First-principles data

At the LDA (VWN) level, an yttrium substitutional on tin (Y_Sn) in L12 SnPd3 (1 in 8) shows a calculated gap between filled and empty levels of 0.000 eV.
According to DFT-HSE06, CuMg5O6 (C2/m) has a calculated gap between filled and empty levels of 3.403 eV and a largest spin moment on one atom of 0.758 μB.
According to DD-r2SCANH, a phosphorus substitutional on tellurium (P_Te) in Li8N2Te (I4_1md) (1 in 4) has a calculated gap between filled and empty levels of 0.000 eV.
At the DFT-PBEsol level, neutral aluminum on the arsenic site (Al_As) (next to 1 Al and 3 In) in Al3In4As7 (Imm2) (28-atom cell) shows a calculated gap between filled and empty levels of 0.000 eV.
According to rev-vdW-DF2, AlGa5Sb6 (Pm) has a calculated gap between filled and empty levels of 0.043 eV.
According to DFT-HSE06, a zinc substitutional on indium (Zn_In) (next to 3 As and 1 P) in Ga3In4P3As4 (Cm) (1 in 12) has a calculated gap between filled and empty levels of 0.000 eV.
At the rVV10 level, a neutral Se-on-W antisite (site 3 of 3) in W2SeTe3 (P-6m2) (48-atom cell) shows a calculated gap between filled and empty levels of 0.000 eV.
According to DFT-HSE06, a platinum substitutional on silver (Pt_Ag) in BiAgCa (Cmc2_1) (1 in 8) has a calculated gap between filled and empty levels of 0.000 eV.
At the SOGGA level, ScSeS (C2/m) shows a calculated gap between filled and empty levels of 0.000 eV.
According to DFT-HSE06, H8CdCuO4Cl4 (P-1) has a calculated gap between filled and empty levels of 3.310 eV and a largest spin moment on one atom of 0.712 μB.
According to DFT-HSE06, a nickel substitutional on gallium (Ni_Ga) in AlGa2InSb4 (P-42m) (1 in 8) has a calculated gap between filled and empty levels of 0.000 eV.
According to DFT-HSE06, a tantalum substitutional on hafnium (Ta_Hf) in HfAgYS4 (Imma) (12.5% Ta) has a calculated gap between filled and empty levels of 0.778 eV, a net spin moment of the cell of 1 μB and a largest spin moment on one atom of 0.523 μB.
At the HISS level, F substituting for Cl in ZrI2Cl (Amm2) (25% F) shows a calculated gap between filled and empty levels of 1.070 eV.
According to DFT-PBEsol, a phosphorus substitutional on oxygen (P_O) (next to 1 Mg and 3 Ti) in karrooite (Ti2MgO5) (Cmcm) (1 in 30) has a calculated gap between filled and empty levels of 0.728 eV.
At the DFT-r2SCAN level, a neutral interstitial hydrogen atom (H_i) in RbO4Br (Pnma) (48-atom cell) shows a calculated gap between filled and empty levels of 1.637 eV.
According to DFT-HSE06, Si4CGe3 (Pmm2) has a calculated gap between filled and empty levels of 0.000 eV.
According to DFT (LDA), Ti substituting for La in LaCN2F (Cmcm) (1 in 6) has a calculated gap between filled and empty levels of 0.000 eV.
At the DD-r2SCANH level, Au substituting for V in Ca3V2O8 (C2/m) (1 in 8) shows a calculated gap between filled and empty levels of 3.097 eV, a net spin moment of the cell of 2 μB and a largest spin moment on one atom of 0.766 μB.
At the vdW-DF3-opt2 level, Ag2ZnSnTe4 (I-42m) shows a calculated gap between filled and empty levels of 0.000 eV.
At the MS-PBEl level, a zinc substitutional on palladium (Zn_Pd) in PdTiSi (Pnma) (25% Zn) (remark: doubtful: the cell isn't fully relaxed) shows a calculated gap between filled and empty levels of 0.000 eV.
At the DFT-HSE06 level, Sn substituting for Zn in Cu2ZnGeTe4 (I-42m) (1 in 4) shows a calculated gap between filled and empty levels of 0.000 eV.
At the DFT-HSE06 level, Cr substituting for Fe in LiFePO4 (Cmcm) (1 in 4) shows a calculated gap between filled and empty levels of 3.010 eV, a net spin moment of the cell of 16 μB and a largest spin moment on one atom of 3.591 μB.
According to B3PW91, the neutral selenium vacancy (V_Se) (next to 3 Ba and 3 Ca) in Ca3BaSe4 (P6_3/mmc) (48-atom cell) has a calculated gap between filled and empty levels of 1.046 eV.
According to GFN1-xTB (tight binding), the neutral selenium vacancy (V_Se) (site 1 of 4) in MoWSe4 (R3m) (24-atom cell) (remark: doubtful: it relaxed to a cell whose proportions differ from the given one's by over 8%) has a calculated gap between filled and empty levels of 0.166 eV.